DFT results

With r2SCAN, we obtain for the (010) ordered Rb0.6Li0.4I surface (Immm) (12.2 Å film) a surface energy γ of 0.10 J m-2.
With LDA, we obtain for the (11-20) Sn3Pt2 surface (R-3c) (10.2 Å film) (remark: doubtful: it includes the strain energy of another functional's geometry) a surface energy γ of 1.24 J m-2.
Calculations on the (10-10) surface of ScTiIr (P-62m) (9.4 Å film) with r²SCAN+SOC yield a surface energy γ of 2.16 J m-2.
Calculations on the (0001) surface of Ir2In3 (P-3m1) (5.5 Å film) with LDA yield a surface energy γ of 1.37 J m-2.
Calculations on the (110) Al2GeSe surface (I-42d) (4.1 Å film) with PBEsol yield a surface energy γ of 0.57 J m-2.
With vdW-DF-cx, we obtain for the (100) Al2GaPAs2 surface (Immm) (7.2 Å film) (remark: doubtful: it includes the strain energy of another functional's geometry) a surface energy γ of 0.88 J m-2.
With vdW-DF2, we obtain for the (101) Sn3Sc4Y2O2 surface (I4/mmm) (12.8 Å film) (remark: doubtful: it includes the strain energy of another functional's geometry) a surface energy γ of 0.97 J m-2.
Calculations on the (0001) body-centered cubic V surface (10.6 Å film) with r2SCAN yield a surface energy γ of 2.95 J m-2. When V (bcc, Im-3m) is measured, the mean surface energy is 2.5 J/m².
With PET-OMAD-S+D3(BJ) (machine-learned potential), we obtain for the (100) HgAg2GeTe4 surface (I-42m) (12.7 Å film) a surface energy γ of 0.63 J m-2.
With PBEsol, we obtain for the (010) TlHClBr surface (Cm) (12.5 Å film) a surface energy γ of 0.07 J m-2.
With LDA, we obtain for the (110) GaZnScCa surface (F-43m) (12.2 Å film) (remark: doubtful: it includes the strain energy of another functional's geometry) a surface energy γ of 1.18 J m-2.
With r²SCAN+rVV10, we obtain for the (11-20) CoAuO2 surface (R-3m) (7.2 Å film) a surface energy γ of 1.66 J m-2.
With LDA, we obtain for the (001) NbTi2Si6 surface (C222) (13.1 Å film) (remark: doubtful: it includes the strain energy of another functional's geometry) a surface energy γ of 2.29 J m-2.
Calculations on the (111) ZrRb2Br6 surface (Fm-3m) (12.3 Å film) with HSE06 yield a surface energy γ of 0.04 J m-2.
Calculations on the (11-20) surface of Cd3ZnSTe3 (R3m) (8.8 Å film) with PBEsol yield a surface energy γ of 0.25 J m-2.
Calculations on the (10-11) surface of YScO3 (R-3) (9.1 Å film) with HSE06 yield a surface energy γ of 1.74 J m-2.